Computed values

amorphous In-Ga mixed oxide with a molar In-to-Ga ratio of 1:5, O atom (bonded to 1 In and 2 Ga; 2.97 Å from the defect) at an O vacancy (charge 0; the missing O was bonded to 1 In and 2 Ga; nearest metals Ga at 1.5 Å, Ga at 1.7 Å, In at 2.2 Å, Ga at 3.5 Å and Ga at 3.6 Å) by HSE06 on r2SCAN geometries (remark: such values missed their lab check; a learned potential made the glass) => ¹⁷O quadrupolar coupling constant C_Q 5.18 MHz
amorphous In-Ga mixed oxide with a molar In-to-Ga ratio of 2:1, O atom (bonded to 3 In; 2.76 Å from the defect) at interstitial H (charge -1; as a hydroxyl; nearest metals Ga at 2.5 Å, In at 2.7 Å, In at 2.8 Å, In at 3.0 Å and In at 3.1 Å) by r2SCAN (remark: such values missed their lab check; a learned potential made the glass; it may ionize in a larger cell; metals trap two of the electrons, and in HSE06 such forms are almost never as stable as charge +1; includes a lasting rearrangement of the glass) => ¹⁷O quadrupolar coupling constant C_Q 6.58 MHz, asymmetry parameter η of the electric field gradient tensor 0.41
amorphous In-Ga-Zn-O (In:Ga:Zn = 3:1:1), O atom (bonded to 3 In and 1 Zn; 3.69 Å from the defect) at an O vacancy with one H 3.6 Å away (charge -1; as H on metal; the missing O was bonded to 2 In and 1 Zn; the metals nearest to the vacant site are In at 1.6 Å, In at 2.1 Å, In at 2.2 Å, Zn at 2.6 Å and Zn at 3.1 Å) by r2SCAN (remark: such values missed their lab check; a learned potential made the glass; it may ionize in a larger cell; metals trap two of the electrons, and in HSE06 such forms are almost never as stable as charge +1) => ¹⁷O quadrupolar coupling constant C_Q 3.04 MHz, asymmetry parameter η of the electric field gradient tensor 0.75
amorphous Ga-Zn mixed oxide with a molar Ga-to-Zn ratio of 1:2, O atom (bonded to 3 Ga at 1.84 to 1.95 Å), quenched sample no. 6, free of defects by LAK on r2SCAN geometries (remark: such values missed their lab check; a learned potential made the glass) => ¹⁷O quadrupolar coupling constant C_Q 5.49 MHz
amorphous In-Zn mixed oxide with a molar In-to-Zn ratio of 5:1, O atom (bonded to 3 In and 1 Zn; 2.64 Å from the defect) at interstitial H (charge -1; as H on metal; nearest metals Zn at 1.7 Å, In at 2.0 Å, Zn at 2.5 Å, Zn at 3.2 Å and In at 3.3 Å) by r2SCAN (remark: such values missed their lab check; a learned potential made the glass; usually not the lowest form at this charge) => ¹⁷O quadrupolar coupling constant C_Q -1.51 MHz, asymmetry parameter η of the electric field gradient tensor 0.88
amorphous In-Ga-Zn-O (In:Ga:Zn = 5:1:3), O atom (bonded to 1 Ga and 3 Zn at 1.87 to 2.08 Å), quenched sample no. 5, free of defects by r2SCAN with semicore states (remark: such values missed their lab check; a learned potential made the glass) => ¹⁷O quadrupolar coupling constant C_Q 2.89 MHz
amorphous In-Ga-Zn-O (In:Ga:Zn = 4:1:1), O atom (bonded to 3 In; 2.54 Å from the defect) at an O vacancy with one H 2.5 Å away (charge -1; as H on metal; the missing O was bonded to 4 In; the metals nearest to the vacant site are In at 1.9 Å, In at 2.0 Å, In at 2.0 Å, In at 2.4 Å and In at 3.7 Å) by LAK on r2SCAN geometries (remark: such values missed their lab check; a learned potential made the glass; the structure isn't a minimum in HSE06; it may ionize in a larger cell; metals trap two of the electrons, and in HSE06 such forms are almost never as stable as charge +1; includes a lasting rearrangement of the glass) => ¹⁷O quadrupolar coupling constant C_Q 5.13 MHz
amorphous Ga-Zn mixed oxide with a molar Ga-to-Zn ratio of 1:1, O atom (bonded to 1 Ga and 3 Zn; 2.69 Å from the defect) at interstitial H (charge +1; as a hydroxyl; nearest metals Ga at 2.4 Å, Ga at 2.4 Å, Zn at 2.5 Å, Zn at 2.6 Å and Zn at 2.9 Å) by r2SCAN (remark: such values missed their lab check; a learned potential made the glass) => ¹⁷O quadrupolar coupling constant C_Q 3.46 MHz, asymmetry parameter η of the electric field gradient tensor 0.23
amorphous-phase Ga₂O₃, O atom (bonded to 4 Ga at 1.96 to 2.06 Å), quenched sample no. 6, free of defects by LAK on r2SCAN geometries (remark: such values missed their lab check; a learned potential made the glass) => ¹⁷O quadrupolar coupling constant C_Q -1.77 MHz
amorphous In-Ga oxide (In:Ga = 3:1), O atom (bonded to 4 In at 2.14 to 2.35 Å), defect-free, quenched sample 5 by LAK on r2SCAN geometries (remark: such values missed their lab check; a learned potential made the glass) => ¹⁷O quadrupolar coupling constant C_Q 1.98 MHz
amorphous In-Zn mixed oxide with a molar In-to-Zn ratio of 2:1, O atom (bonded to 4 In; 2.80 Å from the defect) at an O vacancy with one H 2.7 Å away (charge -1; as H on metal; the missing O was bonded to 3 In and 1 Zn; the metals nearest to the vacant site are In at 1.5 Å, In at 2.1 Å, Zn at 2.2 Å, In at 2.4 Å and In at 3.7 Å) by HSE06 on r2SCAN geometries (remark: such values missed their lab check; a learned potential made the glass; it may ionize in a larger cell; metals trap two of the electrons, and in HSE06 such forms are almost never as stable as charge +1) => ¹⁷O quadrupolar coupling constant C_Q 3.05 MHz
amorphous In-Ga mixed oxide with a molar In-to-Ga ratio of 1:1, O atom (bonded to 4 In; 3.01 Å from the defect) at an O vacancy holding two H (charge +2; as one H on metal and a hydroxyl; the missing O was bonded to 2 In and 1 Ga; nearest metals Ga at 1.8 Å, In at 2.3 Å, In at 2.9 Å, In at 3.7 Å and Ga at 3.7 Å) by r2SCAN (remark: such values missed their lab check; a learned potential made the glass) => ¹⁷O quadrupolar coupling constant C_Q -2.06 MHz, asymmetry parameter η of the electric field gradient tensor 0.17
amorphous In-Zn mixed oxide with a molar In-to-Zn ratio of 1:2, O atom (bonded to 1 In and 2 Zn; 3.73 Å from the defect) at an O vacancy holding two H (charge +2; as one H on metal and a hydroxyl; the missing O was bonded to 2 In and 2 Zn; nearest metals In at 2.1 Å, Zn at 2.1 Å, Zn at 2.4 Å, In at 2.8 Å and Zn at 3.0 Å) by HSE06 on r2SCAN geometries (remark: such values missed their lab check; a learned potential made the glass) => ¹⁷O quadrupolar coupling constant C_Q -3.20 MHz
amorphous In-Zn mixed oxide with a molar In-to-Zn ratio of 1:1, O atom (bonded to 2 In and 2 Zn; 3.74 Å from the defect) at an O vacancy with one H 2.3 Å away (charge -1; as H on metal; the missing O was bonded to 1 In and 3 Zn; the metals nearest to the vacant site are In at 1.5 Å, Zn at 1.7 Å, Zn at 1.9 Å, Zn at 2.4 Å and Zn at 3.4 Å) by LAK on r2SCAN geometries (remark: such values missed their lab check; a learned potential made the glass; it may ionize in a larger cell; metals trap two of the electrons, and in HSE06 such forms are almost never as stable as charge +1) => ¹⁷O quadrupolar coupling constant C_Q 3.32 MHz
amorphous In-Ga-Zn oxide (In:Ga:Zn = 1:1:2), O atom (bonded to 1 Ga and 3 Zn; 2.86 Å from the defect) at interstitial H (charge -1; as a hydroxyl; nearest metals Ga at 2.3 Å, Zn at 2.4 Å, In at 3.0 Å, Ga at 3.1 Å and In at 3.1 Å) by r2SCAN (remark: such values missed their lab check; a learned potential made the glass; it may ionize in a larger cell; metals trap two of the electrons, and in HSE06 such forms are almost never as stable as charge +1) => ¹⁷O quadrupolar coupling constant C_Q -2.84 MHz, asymmetry parameter η of the electric field gradient tensor 0.87
amorphous Ga-Zn mixed oxide with a molar Ga-to-Zn ratio of 5:1, O atom (bonded to 3 Ga; 3.73 Å from the defect) at an O vacancy holding two H (charge +2; as one H on metal and a hydroxyl; the missing O was bonded to 3 Ga; nearest metals Ga at 1.6 Å, Ga at 2.6 Å, Ga at 3.0 Å, Ga at 3.3 Å and Ga at 3.3 Å) by r2SCAN (remark: such values missed their lab check; a learned potential made the glass) => ¹⁷O quadrupolar coupling constant C_Q 6.92 MHz, asymmetry parameter η of the electric field gradient tensor 0.14
amorphous-phase In₂O₃, O atom (bonded to 4 In; 3.21 Å from the defect) at an O vacancy holding one H (charge +1; as H on metal; the missing O was bonded to 4 In; nearest metals In at 2.3 Å, In at 2.4 Å, In at 2.5 Å, In at 2.6 Å and In at 3.5 Å) by HSE06 on r2SCAN geometries (remark: such values missed their lab check; a learned potential made the glass) => ¹⁷O quadrupolar coupling constant C_Q 2.31 MHz
amorphous In-Ga-Zn oxide (In:Ga:Zn = 2:3:1), O atom (bonded to 1 In, 1 Ga and 2 Zn; 2.39 Å from the defect) at interstitial H (charge +1; as a hydroxyl; nearest metals Zn at 2.5 Å, In at 2.7 Å, Zn at 2.7 Å, In at 2.8 Å and Ga at 3.1 Å) by LAK on r2SCAN geometries (remark: such values missed their lab check; a learned potential made the glass; includes a lasting rearrangement of the glass) => ¹⁷O quadrupolar coupling constant C_Q -2.91 MHz
amorphous In-Ga-Zn-O (In:Ga:Zn = 1:4:1), O atom (bonded to 1 In and 2 Ga at 1.92 to 2.04 Å), quenched sample no. 6, free of defects by r2SCAN with semicore states (remark: such values missed their lab check; a learned potential made the glass) => ¹⁷O quadrupolar coupling constant C_Q 4.22 MHz
amorphous Ga-Zn mixed oxide with a molar Ga-to-Zn ratio of 2:1, O atom (bonded to 2 Ga and 2 Zn; 3.73 Å from the defect) at an O vacancy holding two H (charge 0; as two H on metals; the missing O was bonded to 2 Ga and 1 Zn; nearest metals Ga at 1.7 Å, Ga at 1.9 Å, Zn at 2.0 Å, Zn at 3.0 Å and Ga at 3.1 Å) by r2SCAN (remark: such values missed their lab check; a learned potential made the glass) => ¹⁷O quadrupolar coupling constant C_Q 2.80 MHz, asymmetry parameter η of the electric field gradient tensor 0.73
amorphous In-Ga-Zn-O (In:Ga:Zn = 1:3:2), O atom (bonded to 1 In, 1 Ga and 2 Zn; 3.66 Å from the defect) at an O vacancy holding one H (charge -1; as H on metal; the missing O was bonded to 2 Ga and 2 Zn; nearest metals Ga at 1.8 Å, Zn at 2.2 Å, Ga at 2.4 Å, Zn at 3.3 Å and Ga at 3.6 Å) by LAK on r2SCAN geometries (remark: such values missed their lab check; a learned potential made the glass; metals trap two of the electrons, and in HSE06 such forms are almost never as stable as charge +1) => ¹⁷O quadrupolar coupling constant C_Q 3.25 MHz
amorphous In-Ga-Zn-O (In:Ga:Zn = 5:1:6), O atom (bonded to 1 In, 1 Ga and 2 Zn; 3.39 Å from the defect) at an O vacancy (charge 0; the missing O was bonded to 4 Zn; nearest metals Zn at 1.6 Å, Zn at 1.6 Å, Zn at 1.7 Å, Zn at 2.1 Å and Ga at 3.5 Å) by HSE06 on r2SCAN geometries (remark: such values missed their lab check; a learned potential made the glass) => ¹⁷O quadrupolar coupling constant C_Q -1.54 MHz
amorphous In-Ga-Zn oxide (In:Ga:Zn = 1:3:6), O atom (bonded to 2 In and 2 Zn at 1.90 to 2.33 Å), defect-free, quenched sample 8 by LAK on r2SCAN geometries (remark: such values missed their lab check; a learned potential made the glass) => ¹⁷O quadrupolar coupling constant C_Q -2.76 MHz
amorphous InGaZnO4 of low density (5.24 g/cm³), O atom (bonded to 3 In; to 4 In without the defect; 3.60 Å from the defect) at an O vacancy with one H 4.2 Å away (charge -1; as H on metal; the missing O was bonded to 2 In and 1 Zn; the metals nearest to the vacant site are In at 1.6 Å, In at 1.8 Å, Zn at 2.2 Å, Zn at 2.6 Å and In at 3.4 Å) by r2SCAN (remark: such values missed their lab check; a learned potential made the glass; metals trap two of the electrons, and in HSE06 such forms are almost never as stable as charge +1) => ¹⁷O quadrupolar coupling constant C_Q 4.84 MHz, asymmetry parameter η of the electric field gradient tensor 0.44